1. trigonal HfSn3S8 [P-3m1]: r²SCAN+D3(BJ) volume per atom 23.0 Å³/atom
2. trigonal NiZnSn2 [P-3m1]: LDA lowest q = 0 optical phonon frequency ν_opt (minus sign if imaginary) 122.8 1/cm
3. A15 Mo3Ga [Pm-3n], neutral Mo-on-Ga antisite, 32-atom cell, Mo-rich: PBE energy of formation 0.76 eV
4. monoclinic W2MoGeSi5 [Cm]: PBEsol volume per atom 13.6 Å³/atom